According to transition-state theory on RPBE//r2SCAN+rVV10, the etch step (*N)SiF3 + HF(g) + HF(g) → *NH + HF(g) + SiF4(g) (HF breaking the last Si-N back bond, with a second HF as the proton's relay; once the site has reacted with 2 HF) on amorphous Si3N4 with 4.3 F and 4.3 NH per nm² (at the Si that starts bonded to F at 1.57, F at 1.57, F at 1.58 and N at 1.68 Å, whose 1.68 Å bond breaks, 1.16 nm² cell) (remark: r2SCAN+rVV10 missed its lab check on barriers; a higher saddle may lie on the way; a proton is already shared or passed in the adsorbed state; its edge-sharing tetrahedra may be unusually reactive; one patch of a glass that a learned potential made; one site of one small amorphous model; the reference surface relaxed to a lower form; the surface is metastable, as it has a lower form) has a log10 of the rate constant of crossing the barrier in s⁻¹ (from the adsorbed state, 25 °C) of -10.7, a log10 of the rate constant of crossing the barrier in s⁻¹ (from the adsorbed state, 250 °C) of -0.9 and a log10 of the rate constant of crossing the barrier in s⁻¹ (from the adsorbed state, 600 °C) of 4.4. At the transition-state theory on r2SCAN+rVV10 level, the reaction H* + H* → H2(g) (recombinative desorption) at two bonded surface atoms (Al-H and As-H) on (110)-oriented AlAs surface, otherwise free of adsorbates (simulation box cross-sectional area: 1.36 nm2) (remark: this method missed its lab check on barriers; a higher saddle may lie on the way) shows a log10 of the rate constant of crossing the barrier in s⁻¹ (400 °C) of 4.8, a log10 of the rate constant of crossing the barrier in s⁻¹ (550 °C) of 6.3 and a log10 of the rate constant of crossing the barrier in s⁻¹ (700 °C) of 7.4. At the transition-state theory on RPBE//r2SCAN+rVV10 level, the etch step (*O)3SiCl + HF(g) + H2O(g) → (*O)3SiF + HCl(g) + H2O(g) (HF replacing Cl, with H2O as the proton's relay) on hydroxylated α-cristobalite SiO₂(101) (4.9 OH/nm², single silanols) (simulation box with 1.63 nm² in-plane area) (remark: r2SCAN+rVV10 missed its lab check on barriers) shows a log10 of the rate constant of crossing the barrier in s⁻¹ (from the adsorbed state, 250 °C) of -2.4 and a log10 of the rate constant of crossing the barrier in s⁻¹ (from the adsorbed state, 600 °C) of 3.4. According to transition-state theory on r2SCAN+rVV10, the reaction H(g) + CH3* → CH2* + H2(g) (abstraction by a radical) at a surface Si atom on otherwise H-covered 3C-SiC(001)-2×1 (H* on an Si next to the site, 1.52 nm² cell) (remark: this method missed its lab check on barriers; a lower path may exist; the surface has already gained unpaired spins) has a log10 of the rate constant of crossing the barrier in s⁻¹ (from the adsorbed state, 1100 °C) of 11.8, a log10 of the rate constant of crossing the barrier in s⁻¹ (from the adsorbed state, 1350 °C) of 12.2 and a log10 of the rate constant of crossing the barrier in s⁻¹ (from the adsorbed state, 1600 °C) of 12.5.